| crystal | space group | case | theory | remark | result |
|---|---|---|---|---|---|
| AlAs | - | C_As–V_As center, charge 0, atom: As with 4 Al at 2.46 to 2.49 Å, 3.9 Å from the defect | r²SCAN ΔSCF | such values missed their lab check; one k-point can split like atoms by about 0.3 eV | ΔBE(As 3d) vs. defect-free bulk 0.13 eV; initial-state contribution to the As 3d core-level shift relative to the perfect crystal 0.17 eV; screening contribution to the As 3d binding-energy shift with respect to the pristine crystal -0.04 eV |
| zinc-blende GaAs | F-43m | O on As's site next to Zn on Ga's site, charge 0, atom: As with 1 Zn at 2.38 Å and 3 Ga at 2.43 to 2.45 Å, 2.4 Å from the defect | r²SCAN ΔSCF | such values missed their lab check; one k-point can split like atoms by about 0.3 eV | ΔBE(As 3d) vs. defect-free bulk -0.22 eV; initial-state contribution to the As 3d core-level shift relative to the perfect crystal -0.25 eV; screening contribution to the As 3d binding-energy shift with respect to the pristine crystal 0.03 eV |
| As-terminated GaAs(001) capped with Al2O3 | - | As atom (bonded to 1 As at 2.52 Å and 2 Ga at 2.52 to 2.55 Å; 1.5 Å from the defect's centre; 0.8 Å into the GaAs from the interface) at an As dangling bond (backed by two Ga) with added Cl (charge 0; 0.5 Å into the GaAs from the interface) in a stack | HSE06 ΔSCF | atoms' shifts narrowly missed their lab check; one small model of the interface; the passivant doesn't stay bonded at the defect; the defect has rebonded away from its first site | As 3d binding energy shift referenced to the average in the interior of defect-free GaAs 0.25 eV |
| As-terminated In0.5Ga0.5As(001) capped with Al2O3 | - | As atom (bonded to 1 Ga at 2.41 Å, 1 Al at 2.56 Å and 1 In at 2.69 Å; 4.2 Å from the defect's centre; 0.6 Å into the In0.5Ga0.5As from the interface) at an As dangling bond (backed by one As, one Ga and one In) with S in place of the As (charge -2; 1.0 Å into the In0.5Ga0.5As from the interface) in a stack | r²SCAN ΔSCF on HSE06 geometries | atoms' shifts narrowly missed their lab check; one small model of the interface; the alloy is an ordered stand-in; includes a wider rearrangement of the stack | As 3d core-level shift (CLS) referenced to the same atom in the defect-free cell -1.14 eV |
| CdTe | - | As_Te–H_i center, charge 0, atom: As with 1 H at 1.54 Å and 3 Cd at 2.62 Å, part of the defect | PBEsol ΔSCF on r²SCAN geometries | such values missed their lab check | As 3d core-level shift with respect to As_Te in the -1 charge state 0.92 eV |